First-principles data

With GGA-PBEsol, we obtain for Co2Cu5 (C2/m) a formation energy of 0.08 eV per atom.

With PET-OMat-S (machine-learned potential), we obtain for Sr2FeCoN4 (Cmc2_1, No. 36) a formation energy of -0.47 eV per atom.